Computed values

compound  space group  theory  mean atomic volume [Å³/atom]
ScGe2GaSe5  P3m1  rVV10  24
WTa3Se4Te4  P3m1  rVV10  25